DFT results

SrOs<sub>2</sub>P<sub>2</sub> (space group I4/mmm, No. 139); DFT (r2SCAN); vibrational Helmholtz free energy at 50 K: 39 meV atom⁻¹; vibrational Helmholtz free energy at 100 K: 35 meV atom⁻¹; vibrational Helmholtz free energy at 200 K: 17 meV atom⁻¹; vibrational Helmholtz free energy at 298 K: -10 meV atom⁻¹; vibrational Helmholtz free energy at 600 K: -136 meV atom⁻¹; vibrational Helmholtz free energy at 1000 K: -361 meV atom⁻¹
Ag2HgSiTe2Se2 (space group C2); r2SCAN+rVV10; vibrational Helmholtz free energy at 50 K: 22 meV atom⁻¹; vibrational Helmholtz free energy at 100 K: 13 meV atom⁻¹; vibrational Helmholtz free energy at 200 K: -18 meV atom⁻¹; vibrational Helmholtz free energy at 298 K: -60 meV atom⁻¹; vibrational Helmholtz free energy at 600 K: -233 meV atom⁻¹; vibrational Helmholtz free energy at 1000 K: -521 meV atom⁻¹
ScAu<sub>4</sub> (space group I4/m, No. 87); DFT (r2SCAN); vibrational Helmholtz free energy at 50 K: 19 meV atom⁻¹; vibrational Helmholtz free energy at 100 K: 12 meV atom⁻¹; vibrational Helmholtz free energy at 200 K: -16 meV atom⁻¹; vibrational Helmholtz free energy at 298 K: -56 meV atom⁻¹; vibrational Helmholtz free energy at 600 K: -224 meV atom⁻¹; vibrational Helmholtz free energy at 1000 K: -505 meV atom⁻¹
Cu2MnGaSe4 (space group I-4); DFT (r2SCAN); vibrational Helmholtz free energy at 50 K: 27 meV atom⁻¹; vibrational Helmholtz free energy at 100 K: 22 meV atom⁻¹; vibrational Helmholtz free energy at 200 K: 1 meV atom⁻¹; vibrational Helmholtz free energy at 298 K: -32 meV atom⁻¹; vibrational Helmholtz free energy at 600 K: -177 meV atom⁻¹; vibrational Helmholtz free energy at 1000 K: -428 meV atom⁻¹
niobium dioxide (space group I4<sub>1</sub>/a, No. 88); DFT (r2SCAN); vibrational Helmholtz free energy at 50 K: 68 meV atom⁻¹; vibrational Helmholtz free energy at 100 K: 67 meV atom⁻¹; vibrational Helmholtz free energy at 200 K: 59 meV atom⁻¹; vibrational Helmholtz free energy at 298 K: 45 meV atom⁻¹; vibrational Helmholtz free energy at 600 K: -36 meV atom⁻¹; vibrational Helmholtz free energy at 1000 K: -199 meV atom⁻¹
Eu2PdH4 (space group Pnma); DFT (r2SCAN); vibrational Helmholtz free energy at 50 K: 89 meV atom⁻¹; vibrational Helmholtz free energy at 100 K: 85 meV atom⁻¹; vibrational Helmholtz free energy at 200 K: 71 meV atom⁻¹; vibrational Helmholtz free energy at 298 K: 49 meV atom⁻¹; vibrational Helmholtz free energy at 600 K: -48 meV atom⁻¹; vibrational Helmholtz free energy at 1000 K: -229 meV atom⁻¹
Cu<sub>2</sub>HgGeSe<sub>3</sub>S (space group Cm, No. 8); DFT (r2SCAN); vibrational Helmholtz free energy at 50 K: 27 meV atom⁻¹; vibrational Helmholtz free energy at 100 K: 21 meV atom⁻¹; vibrational Helmholtz free energy at 200 K: -3 meV atom⁻¹; vibrational Helmholtz free energy at 298 K: -38 meV atom⁻¹; vibrational Helmholtz free energy at 600 K: -189 meV atom⁻¹; vibrational Helmholtz free energy at 1000 K: -448 meV atom⁻¹
Cu<sub>6</sub>MnTaSe<sub>8</sub> (space group F-43m, No. 216); DFT (r2SCAN); vibrational Helmholtz free energy at 50 K: 28 meV atom⁻¹; vibrational Helmholtz free energy at 100 K: 23 meV atom⁻¹; vibrational Helmholtz free energy at 200 K: 1 meV atom⁻¹; vibrational Helmholtz free energy at 298 K: -32 meV atom⁻¹; vibrational Helmholtz free energy at 600 K: -176 meV atom⁻¹; vibrational Helmholtz free energy at 1000 K: -427 meV atom⁻¹
In<sub>2</sub>Te<sub>2</sub>Se (space group Cc, No. 9); r2SCAN+rVV10; vibrational Helmholtz free energy at 50 K: 19 meV atom⁻¹; vibrational Helmholtz free energy at 100 K: 11 meV atom⁻¹; vibrational Helmholtz free energy at 200 K: -19 meV atom⁻¹; vibrational Helmholtz free energy at 298 K: -61 meV atom⁻¹; vibrational Helmholtz free energy at 600 K: -232 meV atom⁻¹; vibrational Helmholtz free energy at 1000 K: -520 meV atom⁻¹
EuSnF7 (space group P21); DFT (r2SCAN); vibrational Helmholtz free energy at 50 K: 49 meV atom⁻¹; vibrational Helmholtz free energy at 100 K: 46 meV atom⁻¹; vibrational Helmholtz free energy at 200 K: 32 meV atom⁻¹; vibrational Helmholtz free energy at 298 K: 8 meV atom⁻¹; vibrational Helmholtz free energy at 600 K: -102 meV atom⁻¹; vibrational Helmholtz free energy at 1000 K: -307 meV atom⁻¹
PbFCl-type lead fluoroiodide; r2SCAN+rVV10; vibrational Helmholtz free energy at 50 K: 19 meV atom⁻¹; vibrational Helmholtz free energy at 100 K: 11 meV atom⁻¹; vibrational Helmholtz free energy at 200 K: -20 meV atom⁻¹; vibrational Helmholtz free energy at 298 K: -62 meV atom⁻¹; vibrational Helmholtz free energy at 600 K: -236 meV atom⁻¹; vibrational Helmholtz free energy at 1000 K: -526 meV atom⁻¹
lithium nitride hydride (space group I4<sub>1</sub>/a, No. 88); DFT (r2SCAN); vibrational Helmholtz free energy at 50 K: 88 meV atom⁻¹; vibrational Helmholtz free energy at 100 K: 87 meV atom⁻¹; vibrational Helmholtz free energy at 200 K: 83 meV atom⁻¹; vibrational Helmholtz free energy at 298 K: 72 meV atom⁻¹; vibrational Helmholtz free energy at 600 K: 9 meV atom⁻¹; vibrational Helmholtz free energy at 1000 K: -127 meV atom⁻¹
aluminate sodalite Ca<sub>4</sub>Al<sub>6</sub>O<sub>12</sub>S; DFT (r2SCAN); vibrational Helmholtz free energy at 50 K: 78 meV atom⁻¹; vibrational Helmholtz free energy at 100 K: 77 meV atom⁻¹; vibrational Helmholtz free energy at 200 K: 68 meV atom⁻¹; vibrational Helmholtz free energy at 298 K: 53 meV atom⁻¹; vibrational Helmholtz free energy at 600 K: -27 meV atom⁻¹; vibrational Helmholtz free energy at 1000 K: -186 meV atom⁻¹
TaO2 (space group Pbca); DFT (r2SCAN); vibrational Helmholtz free energy at 50 K: 67 meV atom⁻¹; vibrational Helmholtz free energy at 100 K: 66 meV atom⁻¹; vibrational Helmholtz free energy at 200 K: 57 meV atom⁻¹; vibrational Helmholtz free energy at 298 K: 41 meV atom⁻¹; vibrational Helmholtz free energy at 600 K: -45 meV atom⁻¹; vibrational Helmholtz free energy at 1000 K: -213 meV atom⁻¹
Cu2HgSnTe2S2 (space group Fmm2); r2SCAN+rVV10; vibrational Helmholtz free energy at 50 K: 24 meV atom⁻¹; vibrational Helmholtz free energy at 100 K: 18 meV atom⁻¹; vibrational Helmholtz free energy at 200 K: -8 meV atom⁻¹; vibrational Helmholtz free energy at 298 K: -46 meV atom⁻¹; vibrational Helmholtz free energy at 600 K: -204 meV atom⁻¹; vibrational Helmholtz free energy at 1000 K: -472 meV atom⁻¹
BiNi<sub>2</sub>BP<sub>2</sub>O<sub>10</sub> (space group P2<sub>1</sub>/m, No. 11); r2SCAN+U; vibrational Helmholtz free energy at 50 K: 92 meV atom⁻¹; vibrational Helmholtz free energy at 100 K: 91 meV atom⁻¹; vibrational Helmholtz free energy at 200 K: 83 meV atom⁻¹; vibrational Helmholtz free energy at 298 K: 70 meV atom⁻¹; vibrational Helmholtz free energy at 600 K: -2 meV atom⁻¹; vibrational Helmholtz free energy at 1000 K: -148 meV atom⁻¹